* a 5-atom Re cluster on a free monolayer of MoS2, with one top S in 16 missing, lowest form found, unreacted with the surface: DFT (PBEsol) (remark: the same calculation in r2SCAN+rVV10 missed its lab check; rests on an intact structure that is metastable against reacting with the surface) excess energy per atom relative to the bulk metal 2.70 eV, per-atom atomization energy of the supported cluster, to free atoms and the bare surface 6.09 eV
* cluster of 6 Pd atoms on a single layer of 1T-PtSe2, putative global minimum, unreacted with the surface: r²SCAN+rVV10 (remark: this method missed its lab check; rests on an intact structure that is metastable against reacting with the surface; this method wrongly makes the bulk metal magnetic) excess energy per atom relative to the bulk metal 1.33 eV